We ran DFT (PBEsol) on Rb3ErV2O8 in P-3m1 (on the lattice of K3ErV2O8) and found that its magnetization M is 0.2 μ_B/atom.
We ran MACE-MPA-0 (machine-learned potential) on ordered Rb0.5K0.5HI2 in I4, tetragonal and found that its K_0 is 9 GPa.
When Zr6FeZn5 in Immm, orthorhombic is calculated with PBEsol+DMFT, the calculated energy band gap is 0.0 eV.
When TaCr5 in Cmmm (on the lattice of VCr5) is calculated with r2SCAN meta-GGA, the calculated energy band gap is 0.0 eV.
We ran PET-OMat-S (machine-learned potential) on Co3AuNi4 in Cm and found that its lowest zone-center optical phonon frequency (negative if imaginary) is 73.74 cm⁻¹.
We ran LAK on In2NbBr6 in C2/m, monoclinic and found that its calculated energy band gap is 0.0 eV.
We ran DFT (PBEsol) on CaTcF6 in R-3, rhombohedral and found that its density is 2.908 g cm⁻³, its average nearest-neighbor distance is 1.965 Å, its length of lattice vector a is 5.882 Å, its cell length c is 14.41 Å and its minimum Tc–neighbor distance d_min is 1.926 Å.
We ran HSE06 hybrid DFT on SrAg2S2 in C2/c, monoclinic and found that its m_e* is 0.28 m0.